Li4CaN2 [I41/amd, tetragonal] | PBEsol | Debye temperature from elastic constants: 634.6 K